DFT results

orthorhombic Nb$_3$W (Immm); derived from Eliashberg theory (on r2SCAN's linear response, with PBEsol's spin-orbit correction); depairing current density J$_d$ of the defect-free crystal: 85 MA/cm²
monoclinic Li$_5$Zn$_2$Ni$_3$In$_5$O$_{15}$ (C2); r²SCAN; cell volume per atom: 10.2 A^3/atom
rhombohedral Ti$_3$NbC$_2$N$_2$ (R-3m), (01-18) face; r²SCAN; WF: 3.26 eV
rhombohedral silver bismuth telluride (R-3m); HSE; calculated minimum direct energy gap: 1.39 eV; vs expt.: AgBiTe2 (rocksalt (B1), Fm-3m): band gap = 0.3 eV
rhombohedral MnCo$_4$ (R-3m); GGA-PBEsol; ρ$_{ph}$(300 K) along the most conductive axis: 10.93 uOhm cm; average phonon-limited current spin polarization: 74 %; magnitude of the mean phonon-limited current spin polarization: 74 %; largest phonon-limited transport spin polarisation along any direction: 82 %
trigonal Nb$_3$As$_2$Te$_2$ (P-3m1); linear response in r2SCAN; total EPC strength: 0.81
triclinic TaNbO$_2$I$_4$ (P1); r2SCAN+rVV10; net magnetization: 0.00 Bohr magnetons per atom
antiperovskite Sc3InB (Pm-3m); r²SCAN; formation energy per atom: -0.49 eV per atom
trigonal Ni$_2$MnCl$_6$ (P-3m1); r2SCAN+U+rVV10; bulk modulus K: 28 GPa
hexagonal GaRhO$_3$ (P6$_3$/mmc), temperature: 300; HSE; largest principal value of the lattice thermal conductivity tensor at 300 K (HSE06, phonon BTE): 83.75 W/mK; direction-averaged LTC in the isotopically pure limit at 300 K (phonon BTE at the HSE06 level): 68.18 W/mK; HSE06-BTE ratio of four-phonon to total scattering for heat-conducting modes at T = 300 K: 5.7 %; phonon mean free path at 50% cumulative lattice thermal conductivity at 300 K (BTE, HSE06): 102.8 nm; phonon thermal conductivity along a at 300 K from the BTE with HSE06 force constants: 83.75 W/mK; b-axis lattice thermal conductivity at 300 K (HSE06, phonon BTE): 83.75 W/mK
monoclinic Cu$_2$NiGeO$_4$ (C2/m); HSE; calculated minimum direct energy gap: 2.51 eV; mass per unit volume: 6.14 g/cc; decomposition energy ΔE$_d$ (compound minus competing phases): -1 meV/atom
tetragonal Be$_2$SiCN$_4$ (I-42m); r²SCAN; shear modulus G: 240 GPa; modulus of elasticity in tension: 563 GPa
orthorhombic InSi$_2$P (Pmn2$_1$); r2SCANh; calculated E$_g$: 1.45 eV
monoclinic dysprosium oxymolybdate (C2/c); r2SCAN+U; formation energy per atom: -3.21 eV per atom
monoclinic ScNb$_5$C$_6$ (C2/m), spin-orbit: if heavy; r²SCAN; r2SCAN logarithmically averaged phonon energy ħω_log, with the spin-orbit coupling correction if any: 30.0 meV; London magnetic penetration depth of the defect-free crystal (r2SCAN plus any SOC correction): 49 nm; clean-limit coherence length (r2SCAN, with any SOC correction): 66 nm; relative spread of the superconducting gap over the Fermi surface (r2SCAN, with any SOC correction): 23 %; λ⟨ω²⟩ (r2SCAN, with any SOC correction): 1265 meV²
LaScSe3 (Pnma); r²SCAN; net magnetization: 0.00 Bohr magnetons per atom